- CH3C(CH2)OH on the (0001) surface of ruthenium: rev-vdW-DF2 (remark: this method missed its lab check) Ead (negative = bound) -1.56 eV, formation energy taking CH4(g), H2O(g) and H2(g) as reference states 1.79 eV
- HCl adsorbed on amorphous SiO2 with 2.1 OSiMe3 and 2.1 OH per nm², coverage 0.69 per nm², intact: RPA@PBEsol//r2SCAN+rVV10 (remark: not checked against measurements; one small patch, and a learned potential made the glass; the surface is metastable, as it has a lower form) energy of adsorption, negative when adsorption is favorable -0.27 eV
- acetic acid adsorbed on hydroxylated monoclinic HfO2(-111), with 2.3 terminal OH and 2.3 bridging OH per nm², 0.76 intact molecules per nm²: HSE06-D3//r2SCAN+rVV10 (remark: not checked against measurements; at best metastable, as a reacted form is lower in r2SCAN+rVV10) energy of adsorption, negative when adsorption is favorable -1.63 eV
- Co(CO)3(NO) on mono-H-terminated Si(100)-(2×1), both dimer atoms carrying one H each, 0.85 intact molecules per nm²: r2SCAN+rVV10 (remark: not checked against measurements; at best metastable, as a reacted form is lower in r2SCAN+rVV10) energy of adsorption, negative when adsorption is favorable -0.32 eV
- RuCp2 adsorbed on amorphous Al2O3 with 7.2 OH per nm², 0.90 intact molecules per nm²: RPBE-D3//r2SCAN+rVV10 (remark: not checked against measurements; one small patch, and a learned potential made the glass; the surface is metastable, as it has a lower form) energy of adsorption, negative when adsorption is favorable -0.87 eV